{"compound": "In5Zn2Y4", "space_group": "P2/m", "method": "r2SCAN meta-GGA", "shear modulus [GPa]": 28.2, "Young's modulus [GPa]": 73.4, "Poisson ratio": 0.30, "density [g/cm³]": 6.53, "hydrostatic bulk modulus [GPa]": 59.0, "universal anisotropy index": 3.8}
{"compound": "Pd5GaSb", "space_group": "P4/mmm", "method": "r2SCAN meta-GGA", "shear modulus [GPa]": 57.5, "Young's modulus [GPa]": 154, "Poisson ratio": 0.34, "density [g/cm³]": 10.4, "hydrostatic bulk modulus [GPa]": 155, "universal anisotropy index": 0.75}